When a single Ni adatom on Al(111) under 1.5% of biaxial compression is calculated with transition-state theory on r²SCAN+rVV10 (remark: not checked against measurements; only a scale, as the barrier is under 3 kT), the rate per path of hopping in the easiest direction (25 °C) is 4.3e+11 s⁻¹, the rate per path of hopping in the easiest direction (100 °C) is 6.3e+11 s⁻¹, the rate per path of hopping in the easiest direction (250 °C) is 9.7e+11 s⁻¹ and the rate per path of hopping in the easiest direction (400 °C) is 1.2e+12 s⁻¹.

When a single Mn adatom on Ru(0001) under 1.5% of biaxial compression is calculated with transition-state theory on RPBE with r²SCAN+rVV10's prefactor (remark: not checked against measurements), the rate per path of hopping in the easiest direction (25 °C) is 9.4e+09 s⁻¹, the rate per path of hopping in the easiest direction (100 °C) is 2.8e+10 s⁻¹ and the rate per path of hopping in the easiest direction (250 °C) is 9.7e+10 s⁻¹.

We ran transition-state theory on PBEsol on one Co atom adsorbed on two Ti monolayers grown pseudomorphically on Ta(110) (remark: not checked against measurements; functionals disagree on its spin; the added element's arrangement is assumed) and found that its rate per path of hopping in the easiest direction (25 °C) is 1.9e+07 s⁻¹, its rate per path of hopping in the easiest direction (100 °C) is 2e+08 s⁻¹, its rate per path of hopping in the easiest direction (250 °C) is 2.9e+09 s⁻¹ and its rate per path of hopping in the easiest direction (400 °C) is 1.3e+10 s⁻¹.

When an isolated W adatom on Mo(110) whose top layer contains Ag at a fraction of 1/4 is calculated with transition-state theory on r²SCAN+rVV10 (remark: not checked against measurements; the adatom is metastable, as it's lower once it enters or rearranges the surface; the added element's arrangement is assumed), the rate per path of hopping in the easiest direction (25 °C) is 3.2e-17 s⁻¹, the rate per path of hopping in the easiest direction (100 °C) is 2e-11 s⁻¹, the rate per path of hopping in the easiest direction (250 °C) is 8.4e-05 s⁻¹ and the rate per path of hopping in the easiest direction (400 °C) is 0.39 s⁻¹.